formula & system & theory & remark & distance from Ga to its nearest bonded O neighbour [Å] & longest Ga–O bond [Å] & gallium–nitrogen bond distance to the adsorbate [Å] \\
\hline
amorphous InGaZnO4 with 6.9 OH per nm² & surface Ga atom (bonded to 4 O, and to N of the adsorbate; 0.8 Å below the adsorbate-free surface's top heavy atom) beside reacted Sn(NMe2)4 (turned into C8H25N4Sn (with H from the slab, on Ga and O)), coverage 0.86 per nm² & r2SCAN+rVV10 & one small patch, and a learned potential made the glass; the surface is metastable, as it has a lower form; other products may be lower & 1.85 & 2.02 & 2.01 \\